DFT results

[CHGNet 0.3.0 (machine-learned potential)] Ni15Al4Ge (P4/mmm), +1.5% shear strain between [110] and [001]: E(ε) − E(0) = 0.463 meV/atom, σ_shear = 0.906 GPa
[MS2] inverse perovskite LiBaF3, strained +3% in shear between [110] and [001]: E(ε) − E(0) = 1.100 meV/atom, σ_shear = 1.536 GPa
[r2SCAN] AgAu2Sn (Pmm2), +3.6% uniaxial strain along [010], other dimensions held (remark: doubtful: the k-mesh, or the interpolation on it, may be too coarse): E(ε) − E(0) = 9.225 meV/atom, uniaxial tensile stress (negative in compression) = 3.801 GPa
[Tersoff (force field)] 24R-SiC, biaxially strained by -1% in the (0001) plane: E(ε) − E(0) = 3.913 meV/atom, ⟨σ_∥⟩ (tension positive) = -6.161 GPa
[MACE-MPA-0 (machine-learned potential)] Fe2PtPdNi2 (No. 10), strained +0.75% in shear between [001] and [010]: E(ε) − E(0) = 0.161 meV/atom, σ_shear = 0.516 GPa
[PBE+D3] Ga3AsSb2 (No. 44), -2.4% uniaxial deformation along [100]: E(ε) − E(0) = 4.794 meV/atom, uniaxial tensile stress (negative in compression) = -2.187 GPa
[PBEsol] TiGeSiO6 (P2), -1% biaxial strain in the (001) plane: E(ε) − E(0) = 1.534 meV/atom, ⟨σ_∥⟩ (tension positive) = -1.290 GPa
[SevenNet-0 (machine-learned potential)] Er2CuAl3 (No. 166), +0.8% uniaxial deformation along [0001]: E(ε) − E(0) = 0.360 meV/atom, uniaxial tensile stress (negative in compression) = 0.752 GPa
[Stillinger-Weber (force field)] ordered Hg0.5Zn0.5S0.5Se0.5 (No. 160), uniaxial ε_[0001] = +2%, ε_⊥ = 0: E(ε) − E(0) = 3.474 meV/atom, uniaxial tensile stress (negative in compression) = 2.291 GPa
[revTPSS] ZrBeSi (No. 194), biaxially strained by +1.5% in the (10-10) plane: E(ε) − E(0) = 6.177 meV/atom, ⟨σ_∥⟩ (tension positive) = 4.604 GPa
[PET-MAD-S 1.6 (machine-learned potential)] Zr3Nb3C2N4 (No. 99), +3% (001) biaxial strain, out-of-plane dimension fixed: E(ε) − E(0) = 35.95 meV/atom, ⟨σ_∥⟩ (tension positive) = 15.85 GPa
[Buckingham (force field)] TiO2(B) (C2/m), -3% uniaxial strain along [010]: E(ε) − E(0) = 10.52 meV/atom, uniaxial tensile stress (negative in compression) = -9.495 GPa
[PBEsol] ordered Hf0.5Zr0.5O2 (No. 115), biaxially strained by -1.5% in the (100) plane: E(ε) − E(0) = 4.833 meV/atom, ⟨σ_∥⟩ (tension positive) = -4.849 GPa
[PET-OMat-S (machine-learned potential)] Pd5Al3 (Pbam), -1.5% biaxial strain in the (010) plane: E(ε) − E(0) = 5.083 meV/atom, ⟨σ_∥⟩ (tension positive) = -3.707 GPa
[PBEsol] ordered SnS0.4Se0.4Te0.2 (No. 44), +1.5% (010) biaxial strain, out-of-plane dimension fixed: E(ε) − E(0) = 4.206 meV/atom, ⟨σ_∥⟩ (tension positive) = 1.650 GPa
[PBEsol] ScTlSe2 (No. 166), -3.6% uniaxial deformation along [0001]: E(ε) − E(0) = 7.421 meV/atom, uniaxial tensile stress (negative in compression) = -2.561 GPa